compound	space group	method	result
Zr6NiAu2	P-62m	r²SCAN	interband ε2 (0.5 eV) 98; interband ε2 (0.75 eV) 64; interband ε2 (1 eV) 41; interband ε2 (1.25 eV) 30; interband ε2 (1.5 eV) 27; interband ε2 (2 eV) 21
Ti4C3S	P63/mmc	r²SCAN	interband ε2 (3 eV) 18; interband ε2 (5 eV) 11
Mg8Bi	I4/mmm	r²SCAN	interband ε2 (0.5 eV) 179; interband ε2 (0.75 eV) 93; interband ε2 (1 eV) 55; interband ε2 (1.25 eV) 33; interband ε2 (1.5 eV) 22; interband ε2 (2 eV) 14
Ba5Ga5As	P-6m2	r²SCAN	interband ε2 (3 eV) 15; interband ε2 (5 eV) 4.6
PaO2	Fm-3m	r²SCAN	interband ε2 (0.5 eV) 18; interband ε2 (0.75 eV) 29; interband ε2 (1 eV) 16; interband ε2 (1.25 eV) 8.4; interband ε2 (1.5 eV) 6.2; interband ε2 (2 eV) 1.3
BaAgSe2	P4/nmm	r²SCAN+rVV10	interband ε2 (3 eV) 2.5; interband ε2 (5 eV) 6.7
Sr3Mn2ScO9	P-3m1	r²SCAN+U	interband ε2 (0.5 eV) 6.0; interband ε2 (0.75 eV) 2.0; interband ε2 (1 eV) 0.86; interband ε2 (1.25 eV) 0.29; interband ε2 (1.5 eV) 0.07; interband ε2 (2 eV) 0.01
IrZn2Ga	P63/mmc	r²SCAN	interband ε2 (3 eV) 11; interband ε2 (5 eV) 6.7
Co2NbIn	Fm-3m	r²SCAN	interband ε2 (3 eV) 22; interband ε2 (5 eV) 8.3
Th2Ni2Te	C2/m	r²SCAN	interband ε2 (3 eV) 15; interband ε2 (5 eV) 9.7
RhPtCuZn	F-43m	r²SCAN	interband ε2 (3 eV) 13; interband ε2 (5 eV) 5.4
PtGaGe	F-43m	r²SCAN	interband ε2 (3 eV) 13; interband ε2 (5 eV) 4.9
YMgSe2	R3m	r²SCAN	interband ε2 (0.5 eV) 0.00; interband ε2 (0.75 eV) 0.00; interband ε2 (1 eV) 0.00; interband ε2 (1.25 eV) 0.44; interband ε2 (1.5 eV) 5.9; interband ε2 (2 eV) 4.6
FeNi5Pd2	I4/mmm	r²SCAN	interband ε2 (3 eV) 12; interband ε2 (5 eV) 5.2
Sc2ZrRh	Imm2	r²SCAN	interband ε2 (0.5 eV) 64; interband ε2 (0.75 eV) 42; interband ε2 (1 eV) 30; interband ε2 (1.25 eV) 26; interband ε2 (1.5 eV) 23; interband ε2 (2 eV) 18
FeNiRhCu	F-43m	r²SCAN	interband ε2 (3 eV) 14; interband ε2 (5 eV) 5.6